wet-chemical Si-H bond oxidation by aqueous Cl2 in a SiH(SiH3)2-H cluster representing silicon, single-step oxidation in 1 M etchant, 3 extra water molecules treated explicitly by DLPNO-CCSD(T)/CBS//B3LYP-D4 plus ωB97M-V/SMD solvation (remark: this method missed its lab check; the change with temperature is unreliable) -> log10 of the Eyring rate per bond in s⁻¹ (80 °C, 1 mol/L of etchant) 3.5
aqueous reaction of H3PO4 with SiH(OH)2–NHSiH3 (a molecular model of silicon nitride) to cleave the Si–N linkage, 3 extra explicit H2O, [etchant] = 1 M, associative pathway by PBE0-D3(BJ)/SMD//B3LYP-D4 (remark: this method missed its lab check; the change with temperature is unreliable; ωB97M-V's Si-N barriers are far below those from measured etch rates) -> log10 of the Eyring rate per bond in s⁻¹ (80 °C, 1 mol/L of etchant) 5.4, log10 of the Eyring rate per bond in s⁻¹ (160 °C, 1 mol/L of etchant) 4.7
breaking of the Ge-O bond in a cluster model of GeO2, GeCl2(OH)-OGeH3, on reaction with HCl in the aqueous phase, extra explicit H2O: 3, etchant: 1 mol/L, preassociated, mechanism: associative by ωB97M-V/C-PCM//B3LYP-D4 (remark: this method missed its lab check; the change with temperature is unreliable) -> log10 of the Eyring rate per bond in s⁻¹ (80 °C, 1 mol/L of preassociated etchant) 6.3
hydrolysis of the Ge–H bond in the germanium cluster model Ge(GeH3)3–H in aqueous solution, extra explicit H2O: 3, medium: pure water, mechanism: direct with no adduct by r2SCAN-D4/SMD//B3LYP-D4 (remark: this method missed its lab check; the change with temperature is unreliable; ωB97M-V's barriers for Ge and SiGe are far above those from measured etch rates) -> log10 of the Eyring rate per bond in s⁻¹ (80 °C, in pure water) -14.8, log10 of the Eyring rate per bond in s⁻¹ (160 °C, in pure water) -11.3
oxidation of the Ge–Ge bond in the Ge model cluster GeH2(GeH3)-GeH3 by aqueous H2SO5, microsolvated by 3 additional waters, 1 M etchant with its components preassociated, oxidation in a single step by PBE0-D3(BJ)/SMD//B3LYP-D4 (remark: this method missed its lab check; the change with temperature is unreliable; B3LYP-D4 and ωB97M-V disagree, so the saddle may be misplaced; ωB97M-V's barriers for Ge and SiGe are far above those from measured etch rates) -> log10 of the Eyring rate per bond in s⁻¹ (80 °C, 1 mol/L of preassociated etchant) -6.0, log10 of the Eyring rate per bond in s⁻¹ (130 °C, 1 mol/L of preassociated etchant) -4.7
the aqueous cleavage of the Si-Si bond of SiF-Si under the dimer of a nine-atom cage cut from Si(100) and capped with H (a cluster model of silicon) by OH⁻, 3 further explicit waters, etchant at 1 mol/L, associative path by r2SCAN-D4/SMD//B3LYP-D4 (remark: this method missed its lab check; the change with temperature is unreliable) -> log10 of the Eyring rate per bond in s⁻¹ (80 °C, 1 mol/L of etchant) 6.4
aqueous-phase hydrolytic Si–F bond scission facilitated by HF in the Si(SiH3)3–F cluster representing a halogen-etched Si surface, 3 extra explicit H2O, [etchant] = 1 M, associative pathway by DLPNO-CCSD(T)/CBS//B3LYP-D4 plus ωB97M-V/SMD solvation (remark: this method missed its lab check; the change with temperature is unreliable) -> log10 of the Eyring rate per bond in s⁻¹ (80 °C, 1 mol/L of etchant) -1.8
breaking of the Si–O bond in the SiO2 model compound Si(OSiH3)(OH)2-OSiH3 by ethanoic acid under aqueous conditions, 3 extra explicit H2O, [etchant] = 1 M, associative pathway by r2SCAN-D4/SMD//B3LYP-D4 (remark: this method missed its lab check; the change with temperature is unreliable) -> log10 of the Eyring rate per bond in s⁻¹ (80 °C, 1 mol/L of etchant) -0.2
Si-O bond-breaking step in the wet etch of Si(OSiH3)2(CH3)-OSiH3 (low-k organosilicate glass cluster model) by aqueous HF with H3PO4, extra explicit H2O: 3, etchant: 1 mol/L, preassociated, mechanism: associative by r2SCAN-D4/SMD//B3LYP-D4 (remark: this method missed its lab check; the change with temperature is unreliable) -> log10 of the Eyring rate per bond in s⁻¹ (80 °C, 1 mol/L of preassociated etchant) 0.3, log10 of the Eyring rate per bond in s⁻¹ (160 °C, 1 mol/L of preassociated etchant) 0.7
aqueous cleavage of the Si-O bond of Si(OH)2-O in the ring Si(OH)2O(Si(OH)2O) (a cluster model of strained SiO2) by acid hydrolysis with H3O⁺, 3 extra explicit H2O, [etchant] = 1 M, associative pathway by ωB97M-V/C-PCM//B3LYP-D4 (remark: this method missed its lab check; the change with temperature is unreliable; the vibrations don't confirm a saddle; probably too high, as the hydronium must stay beside the bond) -> log10 of the Eyring rate per bond in s⁻¹ (80 °C, 1 mol/L of etchant) 3.3, log10 of the Eyring rate per bond in s⁻¹ (160 °C, 1 mol/L of etchant) 3.3
aqueous reaction of HF with Si(OH)3–N(SiH3)2 (a molecular model of silicon nitride) to cleave the Si–N linkage, 3 extra explicit H2O, [etchant] = 1 M, associative pathway by LC-ωPBE-D3(BJ)/SMD//B3LYP-D4 (remark: this method missed its lab check; the change with temperature is unreliable; ωB97M-V's Si-N barriers are far below those from measured etch rates) -> log10 of the Eyring rate per bond in s⁻¹ (80 °C, 1 mol/L of etchant) 1.9
Ge–Cl bond cleavage in Ge(OH)3-Cl by H2O in aqueous solution, associative reaction in pure water with 3 more waters included explicitly by PBE0-D3(BJ)/SMD//B3LYP-D4 (remark: this method missed its lab check; the change with temperature is unreliable) -> log10 of the Eyring rate per bond in s⁻¹ (80 °C, in pure water) 7.6, log10 of the Eyring rate per bond in s⁻¹ (160 °C, in pure water) 6.8
aqueous reaction Si(OH)2F-NHSiH3 + F⁻ (Si–N cleavage, SiN_x cluster model), 3 extra explicit H2O, [etchant] = 1 M, associative pathway by PBE0-D3(BJ)/SMD//B3LYP-D4 (remark: this method missed its lab check; the change with temperature is unreliable; ωB97M-V's Si-N barriers are far below those from measured etch rates) -> log10 of the Eyring rate per bond in s⁻¹ (80 °C, 1 mol/L of etchant) 3.1
Si–O bond cleavage in the silicon oxynitride cluster model Si(OSiH3)2(NH2)-OSiH3 by HF in aqueous solution, 3 extra explicit H2O, [etchant] = 1 M, associative pathway by PBE0-D3(BJ)/SMD//B3LYP-D4 (remark: this method missed its lab check; the change with temperature is unreliable; probably overstates the barrier, as another protonated group would leave first) -> log10 of the Eyring rate per bond in s⁻¹ (80 °C, 1 mol/L of etchant) 6.2
reaction in which HO2⁻ in water oxidizes the silicon–silicon bond of the Si model cluster Si(OH)F2-SiH3, extra explicit H2O: 3, etchant: 1 mol/L, reaction type: multistep oxidation by LC-ωPBE-D3(BJ)/SMD//B3LYP-D4 (remark: this method missed its lab check; the change with temperature is unreliable) -> log10 of the Eyring rate per bond in s⁻¹ (80 °C, 1 mol/L of etchant) 6.2
aqueous cleavage of the Si-O bond of Si(OSiH3)2(CH3)-OSiH3 (a cluster model of a low-k organosilicate) by HF with acetic acid, extra explicit H2O: 3, etchant: 1 mol/L, preassociated, mechanism: associative by r2SCAN-D4/SMD//B3LYP-D4 (remark: this method missed its lab check; the change with temperature is unreliable) -> log10 of the Eyring rate per bond in s⁻¹ (80 °C, 1 mol/L of preassociated etchant) 1.3
aqueous-phase silicon–nitrogen bond hydrolysis assisted by H3PO4 in silicon nitride modeled as the Si(NH2)F2-N(SiH3)2 cluster, 3 extra explicit H2O, [etchant] = 1 M, associative pathway by PBE0-D3(BJ)/SMD//B3LYP-D4 (remark: this method missed its lab check; the change with temperature is unreliable; probably overstates the barrier, as another protonated group would leave first; ωB97M-V's Si-N barriers are far below those from measured etch rates) -> log10 of the Eyring rate per bond in s⁻¹ (80 °C, 1 mol/L of etchant) 5.0, log10 of the Eyring rate per bond in s⁻¹ (160 °C, 1 mol/L of etchant) 5.6
acid hydrolysis of the Hf–O bond in the HfO2 cluster model Hf(OH)3-OHf(OH)3 by aqueous H3O⁺, 3 additional explicit water molecules, 1 M etchant, hydrolysis by r2SCAN-D4/SMD//B3LYP-D4 (remark: this method missed its lab check; the change with temperature is unreliable; the metal has fewer neighbors than in many solids, so may react far more easily than its film; the metal may hold too few waters; ωB97M-V's barriers on metals are below measured ones; forms with a further bridge, which can be much lower, were left out) -> log10 of the Eyring rate per bond in s⁻¹ (80 °C, 1 mol/L of etchant) 3.5, log10 of the Eyring rate per bond in s⁻¹ (160 °C, 1 mol/L of etchant) 5.0
the aqueous cleavage of the W-O bond of WO2(OH)-OWO2OH (a cluster model of WO3) by H2SO4, 3 further explicit waters, etchant at 1 mol/L, its parts already together, a path on which the metal first binds the new group by ωB97M-V/C-PCM//B3LYP-D4 (remark: this method missed its lab check; the change with temperature is unreliable; a lower path may exist; the metal has fewer neighbors than in many solids, so may react far more easily than its film; the metal may hold too few waters; ωB97M-V's barriers on metals are below measured ones; forms with a further bridge, which can be much lower, were left out) -> log10 of the Eyring rate per bond in s⁻¹ (80 °C, 1 mol/L of preassociated etchant) 5.5, log10 of the Eyring rate per bond in s⁻¹ (160 °C, 1 mol/L of preassociated etchant) 7.0
the aqueous cleavage of the Si-O bond of Si(OH)3-OC2H5 (a cluster model of deposited SiO2) by F⁻, 3 further explicit waters, etchant at 1 mol/L, associative path by LC-ωPBE-D3(BJ)/SMD//B3LYP-D4 (remark: this method missed its lab check; the change with temperature is unreliable) -> log10 of the Eyring rate per bond in s⁻¹ (80 °C, 1 mol/L of etchant) -1.3
wet-etch reaction in which aqueous F⁻ breaks the Si-H bond of a SiH(GeH3)F-H cluster modeling SiGe, 3 extra explicit H2O, [etchant] = 1 M, associative pathway by r2SCAN-D4/SMD//B3LYP-D4 (remark: this method missed its lab check; the change with temperature is unreliable) -> log10 of the Eyring rate per bond in s⁻¹ (80 °C, 1 mol/L of etchant) 0.1
splitting of SiH(GeH3)(SiH3)-SiH3 (a cluster standing in for SiGe) at its Si-Si bond by HF in water, 3 extra explicit H2O, [etchant] = 1 M, associative pathway by LC-ωPBE-D3(BJ)/SMD//B3LYP-D4 (remark: this method missed its lab check; the change with temperature is unreliable) -> log10 of the Eyring rate per bond in s⁻¹ (80 °C, 1 mol/L of etchant) -8.2
rupture of the Ge–H bond of the Ge model cluster GeH(GeH3)2–H by HF(aq), extra explicit H2O: 6, etchant: 1 mol/L, pathway: direct, no adduct by PBE0-D3(BJ)/SMD//B3LYP-D4 (remark: this method missed its lab check; the change with temperature is unreliable; ωB97M-V's barriers for Ge and SiGe are far above those from measured etch rates) -> log10 of the Eyring rate per bond in s⁻¹ (80 °C, 1 mol/L of etchant) -8.5
water attack on a Si(OH)3-CH2SiH3 cluster representing SiC or SiCO with Si–C bond rupture in aqueous medium, extra explicit H2O: 2, medium: pure water, mechanism: direct with no adduct by DLPNO-CCSD(T)/CBS//B3LYP-D4 plus ωB97M-V/SMD solvation (remark: this method missed its lab check; the change with temperature is unreliable) -> log10 of the Eyring rate per bond in s⁻¹ (80 °C, in pure water) -18.6, log10 of the Eyring rate per bond in s⁻¹ (160 °C, in pure water) -14.5